First-principles data

- TaCoNiAl (P4mm): DFT-PBE density of electronic states g(E) within roughly 0.2 eV on either side of the Fermi level 0.674 states/eV per atom, Fermi velocity averaged over the Fermi surface 3.552 10⁵ m/s
- WNbSSe3 (P3m1): GFN1-xTB (tight binding) density of electronic states g(E) within roughly 0.2 eV on either side of the Fermi level 0.784 states/eV per atom, polycrystalline shear modulus in the Voigt-Reuss-Hill approximation 15.00 GPa, aggregate Young's modulus Y (VRH) 41.06 GPa, single-crystal elastic constant C11 112.9 GPa, single-crystal elastic constant C12 37.62 GPa, single-crystal elastic constant C13 19.24 GPa
- Co3Fe4Mn (Pm): DFT (LDA) density of electronic states g(E) within roughly 0.2 eV on either side of the Fermi level 1.248 states/eV per atom, spin polarisation near the Fermi level -3.06 %, largest local spin magnetic moment μ_spin 2.418 μB
- HfCo2Si2 (I4/mmm): DFT-r2SCAN density of electronic states g(E) within roughly 0.2 eV on either side of the Fermi level 0.439 states/eV per atom
- body-centered cubic elemental tantalum: DFT (LDA) density of electronic states g(E) within roughly 0.2 eV on either side of the Fermi level 1.319 states/eV per atom, Fermi velocity averaged over the Fermi surface 6.131 10⁵ m/s
- ZnPdBaAs2 (C2/m): DFT-PBE density of electronic states g(E) within roughly 0.2 eV on either side of the Fermi level 0.461 states/eV per atom
- PdNiGe2 (P21/m): SCAN density of electronic states g(E) within roughly 0.2 eV on either side of the Fermi level 0.317 states/eV per atom
- Ni2CoMn (Pmmm): DFT-PBE (remark: not the ground state) density of electronic states g(E) within roughly 0.2 eV on either side of the Fermi level 0.920 states/eV per atom, Fermi velocity averaged over the Fermi surface 2.684 10⁵ m/s, spin polarisation near the Fermi level -25.05 %, largest local spin magnetic moment μ_spin 3.200 μB
- NiCo2Fe3 (Cmmm), in the unit cell of Fe3Co2Pd: DFT-PBEsol density of electronic states g(E) within roughly 0.2 eV on either side of the Fermi level 1.047 states/eV per atom, spin polarisation near the Fermi level -71.51 %, largest local spin magnetic moment μ_spin 2.845 μB
- ZrMoMn2Ru4 (R-3m): DFT-PBEsol density of electronic states g(E) within roughly 0.2 eV on either side of the Fermi level 0.727 states/eV per atom, spin polarisation near the Fermi level 58.31 %, largest local spin magnetic moment μ_spin 3.257 μB
- WHfCSi (R3m), under biaxial strain of -3% in the (0001) plane, other dimensions fixed: rSCAN density of electronic states g(E) within roughly 0.2 eV on either side of the Fermi level 0.456 states/eV per atom, Fermi velocity averaged over the Fermi surface 4.218 10⁵ m/s
- ScTiCu2 (P4/mmm), -3.6% biaxial strain in the (001) plane, other dimensions held: DFT-PBEsol density of electronic states g(E) within roughly 0.2 eV on either side of the Fermi level 1.070 states/eV per atom, Fermi velocity averaged over the Fermi surface 2.469 10⁵ m/s, spin polarisation near the Fermi level 14.42 %, largest local spin magnetic moment μ_spin 0.342 μB, strain energy 34.77 meV/atom, mean biaxial stress (tension positive) -10.58 GPa
- TaHfSi2 (R-3m), +2% axial strain along [11-20] at fixed cross-section: DFT-PBE density of electronic states g(E) within roughly 0.2 eV on either side of the Fermi level 0.535 states/eV per atom, Fermi velocity averaged over the Fermi surface 4.708 10⁵ m/s
- PtCoGe2 (P21): DFT-PBEsol density of electronic states g(E) within roughly 0.2 eV on either side of the Fermi level 0.479 states/eV per atom
- HfFe2 (Fd-3m): DFT-PBEsol density of electronic states g(E) within roughly 0.2 eV on either side of the Fermi level 0.770 states/eV per atom, spin polarisation near the Fermi level -1.60 %, largest local spin magnetic moment μ_spin 1.769 μB
- HfCrCN (P3m1): DFT-PBEsol density of electronic states g(E) within roughly 0.2 eV on either side of the Fermi level 0.406 states/eV per atom, Fermi velocity averaged over the Fermi surface 3.116 10⁵ m/s